Task: estimate the r²SCAN+D4 result for SiH3F in P21/c (+1.5% shear strain between [001] and [010]).
Answer: strain energy 0.022 meV atom⁻¹ and τ 0.043 GPa

Q: What does TASK give for zinc telluride (ZnTe) in P6422?
A: The theoretical bandgap is 1.5 eV.
As measured, ZnTe (cubic, F-43m) has a band gap of 2.2 eV (298 K).